Calculated properties

r2SCAN meta-GGA run on O1 Sc1 Sr1 in Cmcm, #63 finished: density = 3.09 g/cm³, energy above competing phases = 100 meV/atom, cohesive energy = 4.93 eV/atom, states at Fermi level = 0.44 per eV per atom
r²SCAN+rVV10 run on Bi3O4 in P222 finished: largest atomic moment = 0.10 μB